DFT results

According to r2SCAN ΔSCF on r2SCAN+rVV10 geometries, a C atom (bonded to O and 2 C; one of 6 alike) of gaseous tris(acetylacetonato)gallium (Ga(acac)3) (free molecule) (remark: its lab check passed, but lacked some of these elements) has a C 1s ionization potential (IP, relative to vacuum, aligned to one experimental line) of 292.14 eV, a C 1s binding energy shift relative to C bonded to 4 H in gas-phase CH4 of 1.30 eV, an initial-state component of the C 1s binding energy shift with respect to C coordinated by 4 H atoms in gaseous CH4 of 2.78 eV and a C 1s core-level shift minus its initial-state part, relative to C bonded to 4 H in gas-phase CH4 of -1.48 eV. According to HSE06 ΔSCF on r2SCAN+rVV10 geometries, a C atom (bonded to 3 H and C; one of 4 alike) of intact adsorbed Si(OEt)4 on bare Si(100), with buckled dimers (p(2×2)) (coverage 0.85 per nm²) (remark: its lab check passed, but had no case like this; at best metastable, as a reacted form is lower) has an EB(C 1s) (adsorbate-free surface E_vac = 0, calibrated to one experimental line) of 290.19 eV. At the PBEsol ΔSCF on r2SCAN+rVV10 geometries level, a C atom (in C9H15Pt; bonded to H, 2 C and Pt; one of 3 alike) of the adsorbed product of the step Pt(MeCp)Me3 → C9H15Pt* + H* (Pt(MeCp)Me3 dissociates at a C-H bond of the ring's methyl) on Ir(111)-(2×2) with 0.25 ML of O in fcc sites (coverage 0.98 × 10¹⁴ cm⁻²) (remark: its lab check passed, but had no case like this; the product may have lower forms) shows a C 1s core-level binding energy (CLBE, Fermi-level reference, aligned to one measured peak) of 284.63 eV. At the PBEsol ΔSCF on r2SCAN+rVV10 geometries level, a C atom (bonded to 3 H and C; one of 2 alike) of intact adsorbed acetylacetone (enol) on bare, unpassivated (100) TiN (coverage 0.86 × 10¹⁴ cm⁻²) (remark: its lab check passed, but had no case like this; the hole is probably overscreened in this small cell) shows a C 1s core-level binding energy (CLBE, Fermi-level reference, aligned to one measured peak) of 285.21 eV. At the r2SCAN ΔSCF on r2SCAN+rVV10 geometries level, a C atom (in C6H6N; bonded to H and 2 C, and to Zr of the surface) of the adsorbed product of the step OH* + aniline → NHPh* + H2O on surface-hydroxylated m-ZrO2(-111) (4.5 OH_br/nm²) (coverage 0.75 × 10¹⁴ cm⁻²) (remark: its lab check passed, but had no case like this; the product may have lower forms) shows an EB(C 1s) (adsorbate-free surface E_vac = 0, calibrated to one experimental line) of 288.46 eV. At the PBEsol ΔSCF on r2SCAN+rVV10 geometries level, a C atom (bonded to 2 C and N; one of 2 alike) of intact adsorbed benzotriazole on bare NiSi(010), in the setting Pnma, whose b is the shortest axis (coverage 0.89 per nm²) (remark: its lab check passed, but had no case like this; the thin slab distorts; the surface is metastable, as it has a lower form) shows a C 1s core-level binding energy (CLBE, Fermi-level reference, aligned to one measured peak) of 285.60 eV. At the HSE06 ΔSCF on r2SCAN+rVV10 geometries level, a C atom (bonded to 3 H and S) of intact adsorbed MeSO3H on (-111)-oriented monoclinic HfO2 after surface hydroxylation (2.3 × 10¹⁴ terminal and 2.3 × 10¹⁴ bridging OH groups/cm²) (coverage 0.76 × 10¹⁴ cm⁻²) (remark: its lab check passed, but had no case like this; at best metastable, as a reacted form is lower) shows an EB(C 1s) (adsorbate-free surface E_vac = 0, calibrated to one experimental line) of 292.33 eV. According to PBEsol ΔSCF on r2SCAN+rVV10 geometries, a C atom (bonded to 2 H and C, and to 3 Mo of the surface) of intact adsorbed C2H4 on Mo(110) surface with a 1/2 ML (2×1) oxygen overlayer in threefold sites (coverage 0.89 × 10¹⁴ cm⁻²) (remark: a bond of the surface opens) has a C 1s core-level binding energy (CLBE, Fermi-level reference, aligned to one measured peak) of 284.16 eV. At the HSE06 ΔSCF on r2SCAN+rVV10 geometries level, a C atom (in C6H15O3Si; bonded to 2 H, O and C; one of 3 alike) of the adsorbed product of the step O-H* + Si(OEt)4 → O-Si(OEt)3* + EtOH on OH-terminated amorphous SiO2 (4.1 OH nm⁻²) (coverage 0.69 × 10¹⁴ cm⁻²) (remark: its lab check passed, but had no case like this; one small patch, and a learned potential made the glass; the surface is metastable, as it has a lower form; the product may have lower forms) shows an EB(C 1s) (adsorbate-free surface E_vac = 0, calibrated to one experimental line) of 292.09 eV. According to RPBE ΔSCF on r2SCAN+rVV10 geometries, a C atom (bonded to 3 H and Si; one of 3 alike) of intact adsorbed SiHMe3 on bare Cu(111) (coverage 1.14 per nm²) (remark: its lab check passed, but had no case like this; the hole is probably overscreened in this small cell) has a C 1s core-level binding energy (CLBE, Fermi-level reference, aligned to one measured peak) of 284.70 eV. At the PBEsol ΔSCF on r2SCAN+rVV10 geometries level, a C atom (in C2H5Al; bonded to 3 H and C) of reacted AlEt3 (split into C2H5Al (on W) and 2 × C2H5 (on W)) on adsorbate-free W (110) facet (coverage 0.88 × 10¹⁴ cm⁻²) (remark: its lab check passed, but had no case like this; other products may be lower; the hole is probably overscreened in this small cell; a charge-transfer final state, so the main line may lie higher) shows a C 1s core-level binding energy (CLBE, Fermi-level reference, aligned to one measured peak) of 285.10 eV. At the PBEsol ΔSCF on r2SCAN+rVV10 geometries level, a C atom (bonded to 3 H and C) of intact adsorbed acetic acid on Ru(0001), with a quarter layer of O in hcp hollows (2×2) (coverage 0.99 per nm²) (remark: the hole is probably overscreened in this small cell) shows a C 1s core-level binding energy (CLBE, Fermi-level reference, aligned to one measured peak) of 285.60 eV. At the PBEsol ΔSCF on r2SCAN+rVV10 geometries level, a C atom (in C6H19N2Si, which has no bond to the surface; bonded to 3 H and Si; C-Si 1.86 Å) of reacted SiMe2(NMe2)2 (turned into C6H19N2Si (with H from the slab, with no bond to the surface)) on anatase TiO2(001) hydroxylated to 4.7 terminal OH groups/nm² (coverage 0.78 × 10¹⁴ cm⁻²) (remark: its lab check passed, but had no case like this; the real surface's full reconstruction is left out; other products may be lower) shows an EB(C 1s) (adsorbate-free surface E_vac = 0, calibrated to one experimental line) of 291.00 eV. According to PBEsol ΔSCF on r2SCAN+rVV10 geometries, a C atom (in CH3; bonded to 3 H, and to Si of the surface) of reacted CH2 (turned into CH3 (with H from the slab, on Si)) on Si0.5Ge0.5(100)-(2×1) slab whose dimer atoms each carry one H (coverage 0.82 × 10¹⁴ cm⁻²) (remark: one random arrangement of the alloy; other products may be lower) has an EB(C 1s) (adsorbate-free surface E_vac = 0, calibrated to one experimental line) of 288.78 eV. According to r2SCAN ΔSCF on r2SCAN+rVV10 geometries, a C atom (bonded to H and 2 C) of intact adsorbed aniline on adsorbate-free Co (0001) facet (coverage 1.19 × 10¹⁴ cm⁻²) (remark: its lab check passed, but had no case like this) has a C 1s core-level binding energy (CLBE, Fermi-level reference, aligned to one measured peak) of 284.75 eV. At the RPBE ΔSCF on r2SCAN+rVV10 geometries level, a C atom (bonded to H and 2 C; 3.0 Å above the adsorbate-free surface's top heavy atom) of intact adsorbed pyridine on clean (001) face of TiSi2 in the C54 structure (coverage 0.64 × 10¹⁴ cm⁻²) (remark: its lab check passed, but had no case like this; the thin slab distorts; the surface is metastable, as it has a lower form) shows a C 1s core-level binding energy (CLBE, Fermi-level reference, aligned to one measured peak) of 284.27 eV. According to r2SCAN ΔSCF on r2SCAN+rVV10 geometries, a C atom (bonded to 3 H and C; one of 2 alike) of intact adsorbed iPrOH on bare Rh(111) (coverage 1.01 per nm²) has a C 1s core-level binding energy (CLBE, Fermi-level reference, aligned to one measured peak) of 284.55 eV. According to PBEsol ΔSCF on r2SCAN+rVV10 geometries, a C atom (in C4H11NSi; bonded to 3 H and N; C-N 1.50 Å) of reacted SiMe3(NMe2) (split into C4H11NSi (on N and Si), H (on N) and CH3 (on Si)) on pristine (0001) facet of β-phase Si3N4 (coverage 0.67 × 10¹⁴ cm⁻²) (remark: its lab check passed, but had no case like this; the surface is metastable, as it has a lower form; other products may be lower) has an EB(C 1s) (adsorbate-free surface E_vac = 0, calibrated to one experimental line) of 292.51 eV. According to PBEsol ΔSCF on r2SCAN+rVV10 geometries, a C atom (bonded to 3 H and Si, and to Ta of the surface) of intact adsorbed SiMe2(NMe2)2 on bare cubic TaN(100), distorted (coverage 0.65 per nm²) (remark: its lab check passed, but had no case like this; the thin slab distorts; the surface is metastable, as it has a lower form; partly dissociated, with a bond stretched by over 18%; the slab is probably too thin, so it may be 0.4 eV off) has a C 1s core-level binding energy (CLBE, Fermi-level reference, aligned to one measured peak) of 285.21 eV. According to PBEsol ΔSCF on r2SCAN+rVV10 geometries, a C atom (bonded to 3 H and Ga; C-Ga 2.01 Å) of intact adsorbed GaMe3 on clean a-InGaZnO4 slab (coverage 0.86 × 10¹⁴ cm⁻²) (remark: its lab check passed, but had no case like this; one small patch, and a learned potential made the glass; at best metastable, as a reacted form is lower) has an EB(C 1s) (adsorbate-free surface E_vac = 0, calibrated to one experimental line) of 289.32 eV. At the r2SCAN ΔSCF on r2SCAN+rVV10 geometries level, a C atom (in C2H6Ga; bonded to 3 H and Ga; one of 2 alike) of reacted GaMe3 (split into C2H6Ga (on Ge) and CH3 (on Ge)) on bare Ge(100), with buckled dimers (p(2×2)) (coverage 0.78 per nm²) (remark: its lab check passed, but had no case like this; other products may be lower) shows an EB(C 1s) (adsorbate-free surface E_vac = 0, calibrated to one experimental line) of 288.66 eV. According to PBEsol ΔSCF on r2SCAN+rVV10 geometries, a C atom (bonded to H and 2 C; one of 5 alike) of intact adsorbed aniline on amorphous Al2O3 with 7.2 OH per nm² (coverage 0.90 per nm²) (remark: one small patch, and a learned potential made the glass; the surface is metastable, as it has a lower form) has an EB(C 1s) (adsorbate-free surface E_vac = 0, calibrated to one experimental line) of 290.20 eV. According to r2SCAN ΔSCF on r2SCAN+rVV10 geometries, a C atom (bonded to 3 F, and to Si of the surface) of intact adsorbed CF3 on clean Si-Co-Si trilayer-terminated CoSi2(111) (coverage 0.91 × 10¹⁴ cm⁻²) (remark: its lab check passed, but had no case like this; at best metastable, as a reacted form is lower) has a C 1s core-level binding energy (CLBE, Fermi-level reference, aligned to one measured peak) of 289.74 eV. At the r2SCAN ΔSCF on r2SCAN+rVV10 geometries level, a C atom (in C4F4; bonded to 2 F and C) of reacted hexafluorobutadiene (split into 2 × F (on Al) and C4F4 (on Al and Ni)) on bare NiAl(110) (coverage 1.08 per nm²) (remark: its lab check passed, but had no case like this; other products may be lower) shows a C 1s core-level binding energy (CLBE, Fermi-level reference, aligned to one measured peak) of 287.99 eV.